Computed values

According to SevenNet-0 (machine-learned potential), CsRbNa2Cd2O4 [C2] (remark: doubtful: the cell and its end members may not have kept one structure) has an enthalpy of mixing ΔH_mix from the C2/c end members RbNaCdO₂ and CsNaCdO₂ of 2.184 meV atom⁻¹.